| formula | symmetry | case | theory | result |
|---|---|---|---|---|
| SnNi5Se2 | I4/mmm | - | r²SCAN | ρ 7.49 g/cm3; decomposition energy (negative if stable) -29 meV per atom; cohesion energy 4.22 eV per atom; DOS(E_F) 0.42 per eV per atom |
| HfCs2S3 | Cmcm | - | HSE06 | atomic volume 34 Å3/atom |
| Si2Se3 | Pnma | - | r2SCAN+rVV10 | theoretical E_gap 0.3 eV |
| Zr2Ba3O7 | I4/mmm | - | r2SCANh | ε_inf 4.06; lowest Γ-point optical vibrational wavenumber 68 cm-1; highest Γ-point phonon frequency including LO–TO splitting 688 cm-1 |
| Ga2CoZr6 | P-62m | - | r²SCAN | heat of formation -0.4 eV per atom |
| Heusler AlNi2Sc | - | - | PBEsol | incompressibility 145 GPa |
| TmRuZn | Pnma | - | r²SCAN | atomic volume 18 Å3/atom |
| chalcopyrite MgGeAs2 | - | - | HSE06 | κ_lat (a axis, 300 K, HSE06 BTE) 15.05 W/m-K; b-axis lattice thermal conductivity at 300 K (HSE06, phonon BTE) 15.05 W/m-K; lattice part of the thermal conductivity parallel to c at 300 K (Boltzmann transport theory, HSE06 hybrid DFT) 17.13 W/m-K; cutoff MFP giving half of the total lattice thermal conductivity at 300 K by the BTE with the HSE06 hybrid functional 177.8 nm; isotopically pure mean κ_L at 300 K (HSE06, BTE) 16.11 W/m-K; four-phonon scattering fraction for heat-carrying phonons at 300 K (BTE, HSE06) 9.8 % |
| SrMo2O16P4 | P21/c | - | r²SCAN | incompressibility 80 GPa |
| In2Sc4O9 | P-3c1 | - | r2SCAN+rVV10 | atomic volume 12 Å3/atom |
| ilmenite-type VCuO3 | R-3 | - | r²SCAN | heat of formation -1.9 eV per atom |
| Zr2PS2 | R-3m | - | r²SCAN | ħω_p (r²SCAN) 3.45 eV; ρ(300 K) for 8 nm × 8 nm wire from r2SCAN 84.0 μΩ-cm; Ziman resistivity ρ_e-ph at T = 77 K (r²SCAN) 18.15 μΩ-cm; Drude mean free time of electrons at 300 K from the r2SCAN functional 4.0 fs; phonon-limited temperature coefficient of resistivity α (300 K) 0.359 % per K; ρ_max/ρ_min over crystal directions in r2SCAN 15.10 |
| Er5HgTl3 | P63/mcm | - | r²SCAN | atomic volume 27 Å3/atom |
| InMoHf2 | P4/mmm | - | the Boltzmann equation for a metal (on r2SCAN's electron-phonon coupling, with PBEsol's spin-orbit correction) | electron λ_mfp (300 K, r2SCAN, any SOC correction applied) 6.4 nm; electron-phonon resistivity ρ_e-ph at T = 300 K 31.96 μΩ-cm; ρ(300 K) for 8 nm × 8 nm wire (r2SCAN, SOC-corrected where applicable) 46.2 μΩ-cm; Drude relaxation time at 300 K (r2SCAN, with any spin-orbit correction) 10.1 fs; resistivity anisotropy ρ_max/ρ_min (r2SCAN, with any spin-orbit correction) 1.33; phonon-limited resistivity at 300 K along the most conductive direction (r2SCAN, with any spin-orbit correction) 29.31 μΩ-cm |
| Hf4CaSe8 | R-3m | - | G0W0 from r2SCAN | G0W0 band narrowing at the Fermi level (r2SCAN starting point) 0.00 %; occupied band width W_occ (G0W0 starting from r²SCAN) 0.69 eV; quasiparticle residue Z_F at the Fermi surface in G₀W₀ starting from r2SCAN 0.652 |
| GaPtLi2 | F-43m | - | r²SCAN | heat of formation -0.7 eV per atom |
| HgBa | Pm-3m | (211)-oriented surface | r²SCAN | work function Φ 2.4 eV |
| Pd3Te2 | Cmcm | (110)-oriented surface | r2SCAN+rVV10 | surface energy γ 0.8 J/m^2 |
| BaTe4O9 | C2/c | - | r2SCAN, harmonic | lowest Γ-point optical phonon frequency (r2SCAN, negative if imaginary) 21 cm-1; highest Γ-point phonon frequency without LO-TO splitting (r2SCAN) 792 cm-1; r2SCAN frequency of the softest cell-doubling mode (imaginary shown as negative) 11 cm-1; r2SCAN most negative phonon frequency (0 if no imaginary modes) 0 cm-1; upper limit of the r2SCAN phonon spectrum 793 cm-1; mean vibrational frequency from the r²SCAN functional 314 cm-1 |
| Nb5Te4 | I4/m | - | r²SCAN | incompressibility 55 GPa |
| Nd2LiS3 | Immm | (114)-oriented surface | r²SCAN | work function Φ 2.6 eV |
| Sr6MgZrB6O18 | R-3 | - | r²SCAN | G-modulus 45 GPa; Young's modulus E 114 GPa |
| pyrite-type Ir3Te8 | R-3 | - | r2SCAN+rVV10 | heat of formation -0.3 eV per atom |
| Ga4Ca2Sr | Immm | spin-orbit: if heavy | r²SCAN | lowest principal resistivity ρ_min at 300 K (phonon scattering only) 34.45 μΩ-cm; ratio of the resistivity along the least conductive direction to that along the most conductive 2.75; Ziman resistivity ρ_e-ph at T = 77 K (r²SCAN plus SOC correction, if any) 8.20 μΩ-cm; phonon-limited TCR at 300 K (r2SCAN, including any SOC correction) 0.354 % per K; Drude relaxation time at 300 K (r2SCAN, with any spin-orbit correction) 9.5 fs; bare plasma frequency from the r2SCAN functional, after any correction for spin-orbit effects 3.33 eV |
| NbTi8AlCa10Si10O50 | P-1 | - | r2SCAN+rVV10 | heat of formation -3.4 eV per atom |
| Sn2Ca6NF | Fm-3m | - | AMSET without the carriers' screening of phonons (r2SCAN's bands fitted to HSE06's, with spin-orbit coupling) | AMSET-calculated electron mobility μ_e at 600 K 124 cm2/V·s; peak n-type thermoelectric power factor S²σ at 600 K from AMSET 14.5 μW/(cm K²); AMSET thermopower at n = 10¹⁹ cm⁻³ and T = 600 K -255 μV/K; peak n-type ZT at 600 K with an assumed lattice thermal conductivity 0.58; μ_e (AMSET, 600 K, second-best axis) 124 cm2/V·s; inverse electron lifetime due to polar phonons in the impurity-free crystal at 600 K 73.5 per ps |
| Pa3Ge | Pm-3m | at: R | PBEsol, harmonic | softest optical mode frequency at q = 0 in GGA-PBEsol (negative if unstable) 102 cm-1; highest Γ-point phonon frequency without LO-TO splitting (PBEsol) 176 cm-1; PBEsol-calculated frequency of the lowest-lying cell-doubling phonon (negative for an unstable mode) -18 cm-1; largest imaginary phonon frequency from PBEsol (shown as negative, 0 if none) -18 cm-1; maximum lattice vibrational frequency at the PBEsol level 179 cm-1; minimum R-point phonon frequency from PBEsol (negative values indicate imaginary modes) -18 cm-1 |
| CuPd6Zr | P4/mmm | (101)-oriented surface | r²SCAN | work function Φ 4.7 eV |
| V2CuO6 | P-1 | - | r2SCAN+U, with HSE06's ε∞ | ε(0) 12 |
| W3Ta5 | P4/mmm | - | r²SCAN | spectral width of the hyperbolic region 0.00 eV; C* (CIE L*C*h) 2; color coordinate L* 77; CIELAB a* -1; CIELAB b* 2; lowest of the three principal plasma energies 5.59 eV |
| MoIn2O6 | P42/mnm | - | HSE06 | atomic volume 12 Å3/atom |
| Au2GeTe2Se | Imm2 | - | r2SCAN+rVV10 | ρ 7.89 g/cm3; decomposition energy (negative if stable) 148 meV per atom; cohesion energy 3.22 eV per atom; DOS(E_F) 0.28 per eV per atom |